Calculated properties

monoclinic PtNi2Ag3O6 (platinum nickel silver oxide) (C2/m, no. 12); HSE06; theoretical band-gap energy 0.00 eV